Computed values

We ran RPBE on r2SCAN geometries on amorphous TiSi with one Ti atom replaced by Ga (site average) (remark: not checked against measurements; a learned potential made the glass; some hops end in hardly any well; only 2 sites gave a value; sites were chosen for an easy hop of the host's atom) and found that its migration energy for exchange with a neighbouring Ti vacancy is 0.09 eV.
When amorphous TiSi with one Ti atom replaced by P (site average) is calculated with RPBE on r2SCAN geometries (remark: not checked against measurements; a learned potential made the glass; other atoms move most in some hops; some hops don't start from their lowest state; sites were chosen for an easy hop of the host's atom), the migration energy for exchange with a neighbouring Ti vacancy is 0.34 eV.